Calculated properties

With DFT (r2SCAN), we obtain for [1-210](10-15) STGB of hcp Ti (remark: r2SCAN puts another bulk phase lower) a distance from the center of the largest interstitial hole to the nearest nucleus of 2.06 Å.
Calculations on the (44-83)-twin boundary in WC-prototype TaN with DFT (r2SCAN) (remark: a lower structure may exist) yield a distance from the center of the largest interstitial hole to the nearest nucleus of 2.28 Å.
Calculations on [1-210](20-25) STGB of hcp Hf with DFT (r2SCAN) (remark: a lower structure may exist) yield a distance from the center of the largest interstitial hole to the nearest nucleus of 2.46 Å.